First-principles data

CsNa2F3 (Immm), (010) surface, 4.6 Å film; DFT (PBEsol); ionization energy: 6.38 eV
BaNb2O6 (C2/m), (010) surface, 7.8 Å film; HISS; ionization energy: 7.81 eV
Ba2GaSnAs (P21/m), (010) surface, 4.6 Å film; r2SCAN meta-GGA; ionization energy: 3.50 eV
GaAlSe3 (C2/m), sheet, 2 layers; r²SCAN+D4; ionization energy: 6.26 eV
S₂TeZn₃ (112̄0) (P3m1), film thickness 5.9 Å; HISS; ionization energy: 6.44 eV
alpha-uranyl oxide (101̄0) (P3̄m1), film thickness 19.5 Å; r2SCAN meta-GGA; ionization energy: 7.70 eV
double perovskite barium holmium niobate (1 1 0), film thickness 5.9 Å; HSE06 hybrid DFT; ionization energy: 5.96 eV
AgFPbSe (1 0 0) (P4/nmm), film thickness 12.3 Å; HISS; ionization energy: 5.48 eV
Al₂O₇Si₂ (0 1 0) (P2₁/c), film thickness 9.3 Å; DFT (PBEsol); ionization energy: 7.81 eV
GeO₄Ti (1 0 0) (I4̄m2), film thickness 9.3 Å; r2SCAN meta-GGA; ionization energy: 7.23 eV
Al₃InN₂P₂ (112̄0) (P3m1), film thickness 7.0 Å; HSE06 hybrid DFT; ionization energy: 5.43 eV
H₂LiN, Ni_Li in a sheet, 8.33% Ni doping; v2-sregTM (remark: doubtful); ionization energy: 3.77 eV
Cl₆KV (1 1 0) (F4̄3m), film thickness 17.0 Å; HSE06 hybrid DFT; ionization energy: 8.14 eV
Cd₂MgSTe₂ (112̄0) (P3m1), film thickness 6.6 Å; r2SCAN meta-GGA; ionization energy: 5.85 eV
Sr2HfS4 (Pbam), (100) surface, 7.3 Å film; HSE06 hybrid DFT; ionization energy: 5.33 eV
YSiTe3 (P-31m), sheet, 1 layer; HISS; ionization energy: 6.47 eV
Al₃As₄In (112̄0) (P3m1), film thickness 4.1 Å; DFT (PBEsol); ionization energy: 5.66 eV
Rb2UO4 (I4/mmm), (100) surface, 8.7 Å film; HSE06 hybrid DFT; ionization energy: 4.50 eV
MoSe₂Te₂W (Cm), 2D slab, number of layers: 1; MS2; ionization energy: 5.06 eV
CuGaSTe (0 1 0) (Cc), film thickness 12.0 Å; HSE12s; ionization energy: 5.89 eV
Ag₂BaSe₂SiTe₂ (1 1 0) (Fmm2), film thickness 7.3 Å; HSE06 hybrid DFT; ionization energy: 5.80 eV
HfSe₈Ti₂Zr, 2D slab; mTASK; ionization energy: 5.62 eV
CaZnP (C2/m), (110) surface, 3.7 Å film; HSEsol; ionization energy: 4.27 eV
HfS₂Se₂Ti (P2/m), 2D slab, N = 2 layers; r2SCAN meta-GGA; ionization energy: 5.78 eV